First-principles data

formula & space group & system & functional & remark & relaxation energy (charge 0, from the geometry of charge -1) [eV] & Huang Rhys factor (charge 0, from the geometry of charge -1) & effective phonon energy (charge 0, along the 0/-1 configuration coordinate) [meV] & relaxation energy (charge -1, from the geometry of charge 0) [eV] & Huang Rhys factor (charge -1, from the geometry of charge 0) & effective phonon energy (charge -1, along the 0/-1 configuration coordinate) [meV] \\
\hline
InGaZnO$_{4}$ & P2/m, #10 & complex of a lithium-on-zinc substitution and a missing oxygen atom, with its cations ordered, on the O site with 3 In + 1 Zn neighbours at a mean 2.12 Å, net spin 1 μB at charge 0 and 0 μB at charge -1 & HISS & one charge is never the lowest (negative U); such values missed their lab check & 1.14 & 45 & 21 & 0.94 & 34 & 22 \\